Calculated properties

| Formula | System | Theory | Remark | Result |
|---|---|---|---|---|
| reaction Si2Cl6* → SiCl2SiCl3* + Cl* on Si-terminated CoSi2(111) precovered with 2.0 Co(Cp) per nm² | slab cell with a surface area of 1.49 nm² | RPBE//rev-vdW-DF2 | the barrier may be too low, as DFT didn't follow the whole path; the reactant is unbound in this method, so this means little | activation barrier from the adsorbed reactant 0.99 eV |
| reaction COH* → OH* + C* on Si-terminated hexagonal MoSi2(10-11) | - | harmonic transition-state theory on optB88-vdW//rev-vdW-DF2 | the same calculation in rev-vdW-DF2 missed its lab check on barriers | log10 of the forward rate constant in s⁻¹ (200 °C) 5.5; log10 of the forward rate constant in s⁻¹ (300 °C) 6.7; log10 of the forward rate constant in s⁻¹ (400 °C) 7.6; log10 of the backward rate constant in s⁻¹ (300 °C, per site at unit coverages) -6.2 |